When RbLiGeF6 (space group P312, No. 149) is calculated with DD-RSH-CAM, the calculated band-gap energy is 14.0 eV.